Simulation summary

With HSE06, we obtain for the (001) surface plane of BaInAs (space group Pnma) (9.5 Å slab) a calculated band gap of 0.00 eV. With HISS, we obtain for the (100) surface plane of MgSnO2 (space group Ama2) (14.5 Å slab) a calculated band gap of 3.18 eV. Calculations on TaMn4Cd (space group F-43m) with HSE06 yield a calculated band gap of 0.00 eV. With HISS, we obtain for the (100) surface of Sc2Zn (space group I4/mmm) (9.8 Å film) a calculated band gap of 0.00 eV. With HISS, we obtain for the (010) surface of Y2LuScO6 (space group P21/c) (8.2 Å film) a calculated band gap of 5.39 eV. With r²SCAN+SOC, we obtain for TiMo2SiC4 (space group P3m1) a calculated band gap of 0.00 eV. Calculations on Mg3RhGa2 (space group Immm) with HSE06 yield a calculated band gap of 0.00 eV. With PBEsol, we obtain for the (001) surface plane of Sc5SnBi4 (space group I4/m) (8.9 Å slab) a calculated band gap of 0.00 eV. With PBEsol, we obtain for TiTaNi2Si2 (space group Amm2) a calculated band gap of 0.00 eV. With BEEF-vdW, we obtain for In3Al2N4As (space group Cm) a calculated band gap of 0.00 eV. With LDA, we obtain for HgC4N2H4Br2 (space group C2/m) a calculated band gap of 2.03 eV. With PBEsol, we obtain for the (110) surface plane of CrRh8 (space group I4/mmm) (11.3 Å slab) a calculated band gap of 0.00 eV. With HSE06, we obtain for Cd2Zn2S3Te (space group R3m) a calculated band gap of 0.50 eV. Calculations on TlCuTiTe3 (space group P21/m) with HSEsol yield a calculated band gap of 0.54 eV. With HSE06, we obtain for the (110) surface plane of ScBiSe (space group P4/nmm) (10.8 Å slab) a calculated band gap of 0.00 eV. Calculations on Ge2Mg2Se2STe (space group Cm) with HSE06 yield a calculated band gap of 1.17 eV. With HSE06, we obtain for Co2Pd3Ni (space group P1) a calculated band gap of 0.00 eV. Calculations on a (10-10) surface slab of BaRh2In (around 12 Å in thickness, indices relative to the ordered structure's axes, outermost Rh exchanged for Ir) with HSE12 yield a calculated band gap of 0.00 eV. Calculations on the (110) surface plane of Ba5Ag (space group P4/mmm) (5.9 Å slab) with PBEsol yield a calculated band gap of 0.00 eV. With HSE06, we obtain for the (100) surface of MgTiIrPt (space group I-4m2) (8.3 Å film) a calculated band gap of 0.00 eV. With HISS, we obtain for the (010) surface plane of Ca2MgWN4 (space group Pmn21) (12.8 Å slab) a calculated band gap of 2.80 eV. Calculations on the (001) surface plane of K2Ag2GeS4 (space group Fddd) (10.4 Å slab) with LDA yield a calculated band gap of 1.92 eV. Calculations on the (11-20) surface plane of KScSe2 (space group P-3m1) (13.7 Å slab) with HSE06 yield a calculated band gap of 2.42 eV. Calculations on CoNi4Pd (space group P4/mmm) with HSE06 yield a calculated band gap of 0.00 eV. With r2SCAN, we obtain for K2MgGeSe4 (space group I-42m) a calculated band gap of 2.38 eV. Calculations on the (101) surface plane of Ge2Si (space group I41/amd) (7.7 Å layer with hydrogen surface passivation) with GLLB-SC yield a calculated band gap of 1.94 eV. With PBEsol, we obtain for Sc3Rh4Zn (space group R-3m) a calculated band gap of 0.00 eV. Calculations on the (0001) surface plane of Co3Ga2Al2 (space group R-3m) (19.2 Å slab) with LDA yield a calculated band gap of 0.00 eV. Calculations on Cd2HgMgTe4 (space group P1) with vdW-DF3-opt1 yield a calculated band gap of 0.46 eV. Calculations on the (11-20) surface plane of Zr4Sn2CN (space group P-3m1) (5.0 Å slab) with r2SCAN yield a calculated band gap of 0.00 eV. With HSE06, we obtain for Sr2PdIn2 (space group C2/m) a calculated band gap of 0.00 eV. Calculations on the (010) surface of Ca2CoTeO6 (space group P21/c) (11.2 Å film) with PBEsol (remark: doubtful: the gap is so narrow that the bands may be crossed or inverted) yield a calculated band gap of 0.10 eV.